Computed values

## VMg₂BiO₆ (space group No. 63), hole carriers
r²SCAN + spin-orbit coupling results
highest power factor normalised by the relaxation time at 300 K: 12 ×10¹⁰ W/(m K² s)
highest power factor normalised by the relaxation time at 600 K: 21 ×10¹⁰ W/(m K² s)
highest power factor normalised by the relaxation time at 900 K: 29 ×10¹⁰ W/(m K² s)

## Cu2CdSiSeS3 (space group Cm), electrons
HSE06 + spin-orbit coupling results
highest power factor normalised by the relaxation time at 300 K: 1.8 ×10¹⁰ W/(m K² s)
highest power factor normalised by the relaxation time at 600 K: 5.0 ×10¹⁰ W/(m K² s)
highest power factor normalised by the relaxation time at 900 K: 13 ×10¹⁰ W/(m K² s)

## Hf2Ni2GaSb (space group I-42d), electrons
HSE06 + spin-orbit coupling results
highest power factor normalised by the relaxation time at 300 K: 13 ×10¹⁰ W/(m K² s)
highest power factor normalised by the relaxation time at 600 K: 33 ×10¹⁰ W/(m K² s)
highest power factor normalised by the relaxation time at 900 K: 57 ×10¹⁰ W/(m K² s)

## SnTb₂S₅ (space group No. 55), mobile electrons
HSE06 results
highest power factor normalised by the relaxation time at 300 K: 3.0 ×10¹⁰ W/(m K² s)
highest power factor normalised by the relaxation time at 600 K: 11 ×10¹⁰ W/(m K² s)
highest power factor normalised by the relaxation time at 900 K: 22 ×10¹⁰ W/(m K² s)

## Cu2BeSnTe4 (space group I-4), electrons
HSE06 + spin-orbit coupling results
highest power factor normalised by the relaxation time at 300 K: 6.4 ×10¹⁰ W/(m K² s)
highest power factor normalised by the relaxation time at 600 K: 17 ×10¹⁰ W/(m K² s)
highest power factor normalised by the relaxation time at 900 K: 31 ×10¹⁰ W/(m K² s)

## BaPdO3 (space group P63mc), holes
r²SCAN + spin-orbit coupling results
highest power factor normalised by the relaxation time at 300 K: 19 ×10¹⁰ W/(m K² s)
highest power factor normalised by the relaxation time at 600 K: 30 ×10¹⁰ W/(m K² s)
highest power factor normalised by the relaxation time at 900 K: 38 ×10¹⁰ W/(m K² s)

## SeS (space group No. 5), mobile electrons
r²SCAN + spin-orbit coupling results
highest power factor normalised by the relaxation time at 300 K: 17 ×10¹⁰ W/(m K² s)
highest power factor normalised by the relaxation time at 600 K: 46 ×10¹⁰ W/(m K² s)
highest power factor normalised by the relaxation time at 900 K: 79 ×10¹⁰ W/(m K² s)

## Na₃GaH₂P₂O₉ (space group No. 12), mobile electrons
HSE06 + spin-orbit coupling results
highest power factor normalised by the relaxation time at 300 K: 2.9 ×10¹⁰ W/(m K² s)
highest power factor normalised by the relaxation time at 600 K: 8.1 ×10¹⁰ W/(m K² s)
highest power factor normalised by the relaxation time at 900 K: 15 ×10¹⁰ W/(m K² s)